Calculated properties

DFT (r2SCAN) predicts that Sr2CuAgAs2 (P-6m2) has a calculated VBM–CBM gap of 0.2 eV.
DFT (r2SCAN) gives Sc$_{3}$ZnIn$_{2}$ intermetallic (P4/mmm, no. 123) a N(E$_{F}$) of 0.47 per eV per atom.
r2SCAN + SOC gives BaV$_{2}$O$_{6}$ (barium metavanadate) (C222, no. 21) a r2SCAN band gap with spin-orbit coupling of 3.14 eV.
DFT (r2SCAN) predicts that NiAuZn2 (I4/mmm) has a width of the energy range where the principal components of Re ε differ in sign of 0.00 eV and an average interband ε₂ between 800 and 2500 nm of 18.